Calculated properties

formula; symmetry; case; theory; remark; result
GeSe₂; I4/mcm; -; DFT-LDA; doubtful: differences from other cells or methods may come from unequal k-meshes, smearings or other settings; softest optical mode frequency at q = 0 (negative if unstable) -56.13 cm^-1
MnFe₂Co₃; P4/mmm; -; GGA-PBEsol; -; softest optical mode frequency at q = 0 (negative if unstable) 154.8 cm^-1
MoAl4; R-3m; -; MACE-MPA-0 (machine-learned potential); -; softest optical mode frequency at q = 0 (negative if unstable) 75.59 cm^-1
In₃Ga₃SSe₅; Cm; +1.5% equibiaxial strain in (001), other strain components zero; rVV10; -; softest optical mode frequency at q = 0 (negative if unstable) 41.92 cm^-1
Ta₃NbV₂C₆; P4mm; -; GGA-PBEsol; -; softest optical mode frequency at q = 0 (negative if unstable) 92.08 cm^-1
MoSi2-type Au₂Al; -; -; PET-OMAD-S (machine-learned potential); -; softest optical mode frequency at q = 0 (negative if unstable) 88.44 cm^-1
1T-SiTe₂; P3̄m1; -; DFT-LDA; -; softest optical mode frequency at q = 0 (negative if unstable) 84.54 cm^-1
RbMgAsCl₆; P312; -; r²SCAN; -; "softest optical mode frequency at q = 0 (negative if unstable) 53.59 cm^-1; mean electronic dielectric constant ε∞ 2.940; n∞ (orientational average) 1.715; birefringence (ne − no) -0.158"
SnGe₂Sb₂Te₆; R3m; under 2 GPa pressure; r2SCAN+rVV10; -; softest optical mode frequency at q = 0 (negative if unstable) 30.40 cm^-1
Be₂CuGaTe₄; I4̄2m; -; PET-OMat-S (machine-learned potential); -; softest optical mode frequency at q = 0 (negative if unstable) 72.29 cm^-1
SrAlO₃; Pm3̄m; +1.5% shear deformation between [110] and [001]; CHGNet 0.3.0 (machine-learned potential); -; softest optical mode frequency at q = 0 (negative if unstable) 141.8 cm^-1
Ge₃PbC₄; Pm; -; GGA-PBEsol; -; softest optical mode frequency at q = 0 (negative if unstable) 13.71 cm^-1
Hg4ZnS5; R3m; -; PET-MAD-S 1.6 (machine-learned potential); -; "softest optical mode frequency at q = 0 (negative if unstable) 19.38 cm^-1; orientation-averaged phonon thermal conductivity at 300 K 0.660 W/(m K); 300 K lattice thermal conductivity (LTC) transverse to the c axis 0.707 W/(m K); κph ∥ c at 300 K 0.566 W/(m K); directionally averaged lattice thermal conductivity at 300 K without isotope scattering 0.662 W/(m K)"
Mn6InGaC2; Fm-3m; -; r²SCAN; -; softest optical mode frequency at q = 0 (negative if unstable) 104.7 cm^-1
YWN₃; Pmc2₁; -; GGA-PBEsol; -; "softest optical mode frequency at q = 0 (negative if unstable) 86.30 cm^-1; mean electronic dielectric constant ε∞ 9.446; n∞ (orientational average) 3.074"
Ti2RuZn; P4/mmm; -; GGA-PBEsol; -; softest optical mode frequency at q = 0 (negative if unstable) 156.6 cm^-1
Zr2N2O; I4/mmm; -; r²SCAN; -; "softest optical mode frequency at q = 0 (negative if unstable) 168.2 cm^-1; orientation-averaged phonon thermal conductivity at 300 K 24.85 W/(m K); 300 K lattice thermal conductivity (LTC) transverse to the c axis 28.90 W/(m K); κph ∥ c at 300 K 16.75 W/(m K); directionally averaged lattice thermal conductivity at 300 K without isotope scattering 25.24 W/(m K)"
ScZrZn₄Ga₂; P6̄m2; -; MACE-MPA-0 (machine-learned potential); -; softest optical mode frequency at q = 0 (negative if unstable) 92.59 cm^-1
LaZrCo₂Si₂; P3̄m1; -; SevenNet-l3i5 (machine-learned potential); -; softest optical mode frequency at q = 0 (negative if unstable) 92.74 cm^-1
HfPtS₃Te; P3m1; -; optB88-vdW; -; softest optical mode frequency at q = 0 (negative if unstable) 17.37 cm^-1
In₅P₂Sb₃; Imm2; -; GGA-PBEsol; -; "softest optical mode frequency at q = 0 (negative if unstable) 34.62 cm^-1; orientation-averaged phonon thermal conductivity at 300 K 8.993 W/(m K); directionally averaged lattice thermal conductivity at 300 K without isotope scattering 9.018 W/(m K)"
Mo4W5; P-3m1; -; PET-OMat-S (machine-learned potential); -; softest optical mode frequency at q = 0 (negative if unstable) 113.6 cm^-1
Ca4N2ClI; R-3m; -1.2% biaxial strain in the (11-20) plane; r²SCAN; -; softest optical mode frequency at q = 0 (negative if unstable) 67.69 cm^-1
V2RuNiSn2; I-42d; on the lattice of Ta2RuNiSn2; MACE-MPA-0 (machine-learned potential); -; softest optical mode frequency at q = 0 (negative if unstable) 68.60 cm^-1